Calculated properties

H2CdO2 in Cm
functional: GGA-PBEsol
static dielectric constant: 9

Li2NbSbO6 in R-3
functional: GGA-PBEsol
static dielectric constant: 31